First-principles data

a free-standing (001) film of 3 cation layers cut from polar orthorhombic (Pca21) Hf0.5Zr0.5O2, polar axis c, Hf and Zr in alternate planes, with 2 H2O taken up on each face and 1 × (H⁺ taken off on the positive face and H⁺ added on the negative face) per 26 Å² cell | r²SCAN+rVV10 (remark: not checked against measurements) | mean bond length of O bound to 2 cations (at the polarization's positive face) 2.02 Å | mean Bader charge of O bound to 2 cations (at the polarization's positive face) -1.29 e | mean bond length of OH bound to 2 cations (at the polarization's positive face) 2.17 Å | mean Bader charge of OH bound to 2 cations (at the polarization's positive face) -0.68 e
antiparallel bilayer of MgCl2 on H-MoTe2 in AbA CbA stacking, stacking listed bottom to top, anions in uppercase, layers strained to a common in-plane lattice constant | rev-vdW-DF2 with spin-orbit coupling (remark: not checked against measurements) | valence band maximum relative to the vacuum above (at K) -4.809 eV | share of the valence band maximum on layer 1 from the bottom 100 % | share of the valence band maximum on layer 2 from the bottom 0.00 % | conduction band minimum relative to the vacuum above (at K) -3.881 eV | share of the conduction band minimum on layer 1 from the bottom 100 % | share of the conduction band minimum on layer 2 from the bottom 0.00 %
first-order saddle point on the gas-phase protolysis pathway from TaBr5 + N2H4 to Ta(NH2NH)Br4 + HBr, singlet PES, step 2/2 | ωB97X-D3(BJ) | magnitude of the imaginary frequency 424 cm-1 | total Hirshfeld charge on the first reactant's atoms -0.26 e
polar dissociation of an isolated GeH3(NH2) molecule to GeH3⁺ and NH2⁻ by electron impact | ωB97M-V//ωB97X-D3(BJ) (remark: not checked against measurements) | thermochemical threshold energy at 0 K 10.75 eV
pseudomorphic W film on monolayer WSe2 | r²SCAN+rVV10 | lower principal misfit strain (positive if stretched) (against its own bcc (110)) 4.4 % | higher principal misfit strain (positive if stretched) (against its own bcc (110)) 27.8 % | biaxial misfit strain (positive if stretched) (against fcc (111) at the same volume per atom) 17.1 %
gas-phase ion-pair formation e⁻ + SiMe3(NEt2) → SiMe2(NEt2)⁺ + CH3⁻ + e⁻ | B2GP-PLYP-D3(BJ)//ωB97X-D3(BJ) (remark: not checked against measurements) | thermochemical threshold energy at 0 K 9.06 eV
reaction Ru(C2H5)Cp(CO)2* → Ru(C2H4)Cp(CO)2* + H* on Ru(0001) precovered with 3.1 C2H5 per nm², simulation cell of 1.59 nm² in the surface plane | optB88-vdW//rev-vdW-DF2 (remark: the same calculation in rev-vdW-DF2 missed its lab check on clean surfaces' barriers; the barrier may be too high, as the path starts above the reactants' lowest state) | activation barrier from the adsorbed reactant 1.07 eV | energy of the transition state relative to the gas-phase reactant -1.68 eV | energy of the transition state less that on the clean surface, both relative to the gas 0.20 eV
aluminum (111) surface, bare before adsorption, with 1.2 × 10¹⁴ F atoms/cm² adsorbed, removal of one surface atom as AlF(g), lateral cell area of 0.83 nm² | r²SCAN+rVV10 (remark: not checked against measurements; an upper bound) | removal energy (at the easiest site found, with any ligands taken from the surface) 2.50 eV